| Crystal | Space group | Theory | Remark | Frequency of the strongest infrared line in HSE06 [cm⁻¹] |
|---|---|---|---|---|
| Na3BSe3 | C2/c | hybrid DFT (HSE06) | with a line 93% as strong at 688 cm⁻¹ | 710 |